DFT results

Crystal, Case, Method, Remark, Result
dissociation of adsorbed Si₂H₆ into SiH₃SiH₂* and H* on Ir(211) bearing 1.6 hexafluoroacetylacetonate per nm², "1.82 nm² cell, hfac: hexafluoroacetylacetonate", rev-vdW-DF2, -, Si-H distance in the transition state (breaking bond) 1.71 Å; magnitude of the transition state's imaginary frequency (rigid slab) 59 cm-1; net Bader charge on the adsorbate in the transition state 0.36 e; zero-point correction to the forward barrier 0.00 eV
isolated slab with 6 metal-atom layers built from bulk ferroelectric Pca21 ZrO₂ in the (101) orientation, "P ∥ c, 3 H₂O(ads) per face and 1 H⁺ transferred (+ face → − face) per 37 Å² cell", r²SCAN on r²SCAN+rVV10 geometries, not checked against measurements; sensitive to the arrangement of H, vacuum level at the polarization's positive face minus that at its negative face -0.33 eV